Calculated properties

Q: What does GGA-PBEsol give for the (110) surface of LaYRuPd (F-43m) (9.9 Å film)?
A: The surface formation energy is 1.1 J/m².

Q: What does r²SCAN give for the (100) surface of SrMnSi (P4/nmm) (3.9 Å film) (remark: doubtful: it includes the strain energy of another functional's geometry)?
A: The surface formation energy is 1.1 J/m².

Q: What does PET-OMat-S (machine-learned potential) give for the (110) surface of Nb5W3 (P4/mmm) (6.8 Å film)?
A: The surface formation energy is 2.5 J/m².

Task: estimate the r²SCAN+SOC result for the (010) surface of Ca6Zn5Ga (Cmmm) (15.3 Å film) (remark: doubtful: it includes the strain energy of another functional's geometry).
Answer: surface formation energy 0.7 J/m²

Q: What does GGA-PBEsol give for Au2Ag8Zn(001) (C2/m, no. 12) (12.3 Å thick layer)?
A: The surface formation energy is 1.2 J/m².

Q: What does HSEsol give for the (100) surface of Mg5Zn4 (I4/mmm) (4.4 Å film) (remark: doubtful: it includes the strain energy of another functional's geometry)?
A: The surface formation energy is 0.9 J/m².

Q: What does vdW-DF3-opt2 give for Sr2Ca2SbBiO(100) (I4mm, no. 107) (4.8 Å thick layer) (remark: doubtful: it includes the strain energy of another functional's geometry)?
A: The surface formation energy is 0.8 J/m².

Q: What does optPBE-vdW give for SrAgIn2(11-20) (R-3m, no. 166) (9.3 Å thick layer)?
A: The surface formation energy is 0.7 J/m².

Task: estimate the EAM (force field) result for Fe2Co3Pt5(110) (P4/mmm, no. 123) (3.8 Å thick layer).
Answer: surface formation energy 2.7 J/m²

Task: estimate the HSE result for Mo2CSi(11-20) (P-6m2, no. 187) (7.4 Å thick layer) (remark: doubtful: it includes the strain energy of another functional's geometry).
Answer: surface formation energy 2.6 J/m²

Q: What does r²SCAN give for Au8InSn2(001) (C2/m, no. 12) (6.4 Å thick layer) (remark: doubtful: it includes the strain energy of another functional's geometry)?
A: The surface formation energy is 0.6 J/m².

Task: estimate the MACE-MPA-0+D3(BJ) (machine-learned potential) result for YAgSe2(11-20) (P-3m1, no. 164) (16.1 Å thick layer).
Answer: surface formation energy 0.9 J/m²